| crystal | theory | result |
|---|---|---|
| KCl(110) [Fm-3m] grown on KInTe2(211) [I4/mcm], coincidence cell 2 | r2SCAN+rVV10 with HSE06 band edges | valence band offset Ev(KCl) − Ev(KInTe2) -2.54 eV; conduction band offset Ec(KCl) − Ec(KInTe2) 2.44 eV |
| CaF2(111) [Fm-3m] grown on LuPO4(100) [I41/amd] | r2SCAN+rVV10 with HSE06 band edges | valence band offset Ev(CaF2) − Ev(LuPO4) -1.16 eV; conduction band offset Ec(CaF2) − Ec(LuPO4) 0.0401 eV |
| Pbca HfO2(010) on P63mc AlN(11-20) | r2SCAN+rVV10 with HSE06 band edges | valence band offset Ev(HfO2) − Ev(AlN) -0.970 eV; conduction band offset Ec(HfO2) − Ec(AlN) -0.605 eV |
| CdF2(111) [Fm-3m] grown on BaS(100) [Fm-3m] | r2SCAN+rVV10 with HSE06 band edges | valence band offset Ev(CdF2) − Ev(BaS) -3.14 eV; conduction band offset Ec(CdF2) − Ec(BaS) -0.984 eV |